## rhombohedral Ag₂WBr₆ (R-3, rhombohedral), +1.5% biaxial strain in the (0001) plane
DFT-LDA results
reflectance at 589 nm: 10.81 %
refractive index at 589 nm: 1.850
extinction coefficient at 589 nm: 0.418
refractive index at 193 nm: 2.285
extinction coefficient at 193 nm: 1.526

## Zr2Ta2C3 (C2/m), at 3 GPa
r2SCAN meta-GGA results
volume: 13.5 Å³/atom

## Rh4AuCd3 (P4/mmm)
vdW-DF-cx results
density of states within about 0.2 eV of the Fermi level: 1.311 states/eV per atom

## orthorhombic Ta₃PbC (Cmcm, orthorhombic)
DFT (PBEsol) results
elastic Debye temperature: 265.0 K

## trigonal Mg₂CdZnO₄ (P3m1, trigonal), -1.2% biaxial strain in the (0001) plane
DFT (PBEsol) results
hole mass (harmonic mean over directions): 0.906 m_e
energy relative to the unstrained cell: 1.897 meV/atom
mean in-plane stress, positive in tension: -1.969 GPa

## tetragonal Ti₄NO (I4₁md, tetragonal)
optB86b-vdW results
remark: doubtful: it includes the strain energy of another functional's geometry
formation energy: -1.71 eV/atom

## Pt2SiGe2 (R3m)
PET-OMAD-S (machine-learned potential) results
volume: 20.3 Å³/atom

## orthorhombic MnFe₃Pd₃Ni (Pmm2, orthorhombic), at 2 GPa
DFT (PBEsol) results
volume: 12.7 Å³/atom

## monoclinic Be₂ZnCd₂SSe₄ (Cc, monoclinic), P1 order with 58% unlike pairs
PET-MAD-S 1.6 (machine-learned potential) results
bulk modulus: 61 GPa

## rhombohedral BaCa₃Rh₆Cu₂ (R3m, rhombohedral), -1.2% uniaxial strain along [0001]
r2SCAN meta-GGA results
density of states within about 0.4 eV of the Fermi level: 0.867 states/eV per atom
energy relative to the unstrained cell: 1.003 meV/atom
uniaxial stress, positive in tension: -1.577 GPa

## hexagonal Pu₂Fe (P-62m, hexagonal)
rVV10 results
remark: doubtful: it includes the strain energy of another functional's geometry
formation energy: 0.04 eV/atom

## hexagonal Nb₂Mn₃Pd (P6₃/mmc, hexagonal)
PET-OMat-S (machine-learned potential) results
lowest optical phonon at the zone centre (negative if imaginary): 79.14 cm⁻¹

## trigonal InSbSSe₂ (P3m1, trigonal), +1% uniaxial strain along [11-20]
OFR2 results
onset of strong absorption (10 per μm): 1.626 eV
reflectance at 589 nm: 45.74 %
refractive index at 589 nm: 3.972
extinction coefficient at 589 nm: 2.136
refractive index at 193 nm: 1.297
extinction coefficient at 193 nm: 1.599

## tetragonal CaMgAuSi₂ (I-4m2, tetragonal)
MACE-MPA-0 (machine-learned potential) results
volume: 19.4 Å³/atom

## cubic BaTiO3 (Pm-3m), at 4 GPa
optB88-vdW results
theoretical smallest direct gap: 1.911 eV
measured: BaTiO3 (Pm-3m) at ambient pressure: band gap 3.41 eV (thermal gap from high-temperature equilibrium conductivity (above 600 C), conductivity minimum vs PO2)

## tetragonal Ti₄CuRh (P4/mmm, tetragonal)
DFT (PBEsol) results
density of states within about 0.2 eV of the Fermi level: 0.581 states/eV per atom